Calculated properties

According to DD-PBE0 on HSE06 geometries, Nb on Zr's site next to interstitial F in monoclinic ZrO2 (space group P21/c) (charge -2, spin 1, about C1 symmetry, nucleus: Zr with 7 O at 2.08 to 2.25 Å, 3.51 Å from the atom with the most spin) (remark: hardly checked against measurements for such a metal; the isotropic part lacks core polarization) has an axial ⁹¹Zr hyperfine coupling b (A∥ = a + 2b) of -0.29 MHz.

At the r2SCAN on HSE06 geometries level, Al on Hf's site next to Ti on Hf's site in HfZrO4 (space group Pc) (polar orthorhombic phase, Hf and Zr in alternate (001) planes, charge 0, spin 1/2, about C1 symmetry, nucleus: Zr with 7 O at 2.01 to 2.28 Å, 2.25 Å from the atom with the most spin) (remark: a lower, rearranged state exists; the isotropic part lacks core polarization; in a test radical the isotropic part was over 25% off the all-electron value) shows an axial ⁹¹Zr hyperfine coupling b (A∥ = a + 2b) of -0.51 MHz.